First-principles data

Formula & Symmetry & Case & Theory & Remark & Result \\
\hline
Sr₂Ca₂As₂O & Cmm2, no. 35 & +2% biaxial strain in the (100) plane, other dimensions held & r2SCAN & - & mean nearest-neighbor separation 2.696 Å; minimum first-shell distance around Sr 2.445 Å; longest center-to-vertex distance in the Sr coordination polyhedron 2.804 Å \\
RbTaF₃ & Pm3̄m, no. 221 & on the lattice of RbVF3 & PBE & doubtful: a missing or small moment may come from starting with too little spin, or none & mean nearest-neighbor separation 2.289 Å; ⟨dNN⟩ (Ta site, 6-fold coordination) 2.114 Å \\
Sb₄Ga₂Se₆Te₃ & - & 2D slab, +4% biaxial strain in its plane & PBE & - & mean nearest-neighbor separation 2.667 Å; vertical distance between the top and bottom atoms 7.951 Å; minimum first-shell distance around Se 2.449 Å; longest center-to-vertex distance in the Se coordination polyhedron 2.884 Å \\
Sc₂LaAlO₆ & R3, no. 146 & on the lattice of Sc2InAlO6 & r2SCAN & - & mean nearest-neighbor separation 1.970 Å; ⟨dNN⟩ (La site, 6-fold coordination) 2.493 Å \\